DFT results

With r²SCAN+SOC, we obtain for ordered Hf$_{0.75}$Zr$_{0.25}$S$_2$ (R$\bar{3}$m) (in the unit cell of Hf$_3$VS$_8$) a calculated energy band gap of 0.73 eV. Measurements on unstrained Cu2ZnGeS4 (phase not stated) find a band gap of 2.2 eV. With DFT-HSE06, we obtain for Cu₂ZnGeS₄ (P-42m) (using the Cu₂ZnSnS₄ cell parameters) a calculated energy band gap of 0.90 eV.